Computed values

hexagonal Re [P6_3/mmc, hexagonal] (shear plane (0001), shear direction [2-1-10], remaining stresses zero) was studied in DFT-r2SCAN (remark: in r2SCAN the structure is unstable, or nearly so, even before it's strained), where its strain along the plane normal under 1.4% shear equals 0.0 %, its strain along the plane normal under 3.5% shear equals 0.1 %, its strain along the plane normal under 7% shear equals 0.3 %, its strain along the plane normal under 10.5% shear equals 0.5 %, its strain along the plane normal under 12.2% shear equals 0.4 % and its strain along the plane normal under 13% shear equals 0.3 %.

Within DFT-r2SCAN, cubic aluminum arsenide (AlAs) [F-43m, cubic] (shear plane (111), shear direction [-1-12], remaining stresses zero) is found to have a strain along the plane normal under 1.4% shear of 0.0 %, a strain along the plane normal under 3.5% shear of 0.0 %, a strain along the plane normal under 7% shear of 0.1 %, a strain along the plane normal under 10.5% shear of 0.3 %, a strain along the plane normal under 14% shear of 0.5 % and a strain along the plane normal under 17.5% shear of 0.9 %.

cubic gallium phosphide (GaP) [F-43m, cubic] (shear plane (111), shear direction [-1-12], remaining stresses zero) was studied in DFT-r2SCAN, where its strain along the plane normal under 1.4% shear equals 0.0 %, its strain along the plane normal under 3.5% shear equals 0.0 %, its strain along the plane normal under 7% shear equals 0.1 %, its strain along the plane normal under 10.5% shear equals 0.3 %, its strain along the plane normal under 14% shear equals 0.6 % and its strain along the plane normal under 17.5% shear equals 1.0 %.

cubic Ru [Fm-3m, cubic] (biaxial tension, ε_xx = ε_yy, σ_zz = 0, z ⊥ (100)) was studied in DFT-r2SCAN (remark: run without spin, though a magnetic state lies lower at the highest stress), where its ε_⊥ at biaxial strain ε_∥ = 0.8% equals -0.8 %, its ε_⊥ at biaxial strain ε_∥ = 2% equals -1.9 % and its ε_⊥ at biaxial strain ε_∥ = 4% equals -3.5 %.

orthorhombic platinum silicide (PtSi) [Pnma, orthorhombic] (structure type MnP, b < a < c, shear plane (101), shear direction [010], all other σ_ij = 0) was studied in DFT-r2SCAN (remark: in r2SCAN the structure is unstable, or nearly so, even before it's strained), where its strain along the plane normal under 1.4% shear equals 0.0 %, its strain along the plane normal under 3.5% shear equals 0.0 %, its strain along the plane normal under 7% shear equals 0.0 %, its strain along the plane normal under 10.5% shear equals 0.0 %, its strain along the plane normal under 12.2% shear equals 0.1 % and its strain along the plane normal under 14% shear equals 0.5 %.

hexagonal zinc sulfide (ZnS) [P6_3mc, hexagonal] (WZ, (0001)[1-100] shear loading, other σ_ij = 0) was studied in DFT-r2SCAN, where its strain along the plane normal under 21% shear equals -0.3 %, its strain along the plane normal under 24.5% shear equals -0.5 %, its strain along the plane normal under 28% shear equals -0.8 %, its strain along the plane normal under 30.2% shear equals -0.9 %, its strain along the plane normal under 31.5% shear equals -1.1 % and its strain along the plane normal under 33.2% shear equals -1.2 %.

Within DFT-r2SCAN, cubic cadmium sulfide (CdS) [F-43m, cubic] (shear plane (111), shear direction [11-2], remaining stresses zero) is found to have a strain along the plane normal under 42% shear of -4.1 %, a strain along the plane normal under 43.5% shear of -4.2 %, a strain along the plane normal under 45.5% shear of -4.4 % and a strain along the plane normal under 49% shear of -4.7 %.

cubic BAs [F-43m, cubic] (shear plane (001), shear direction [110], remaining stresses zero) was studied in DFT-r2SCAN, where its strain along the plane normal under 21% shear equals 3.5 %, its strain along the plane normal under 24.5% shear equals 4.8 %, its strain along the plane normal under 26.2% shear equals 5.5 %, its strain along the plane normal under 26.7% shear equals 5.8 %, its strain along the plane normal under 27.1% shear equals 6.0 % and its strain along the plane normal under 27.6% shear equals 6.3 %.